compound, space group, functional, remark, LaYNb2O8–LaYTa2O8 mixing energy (C2 endmembers as reference) [meV atom⁻¹]
LaYTaNbO8, "C2, No. 5", DFT-PBE, doubtful: it includes the strain energy of another functional's geometry, 0.180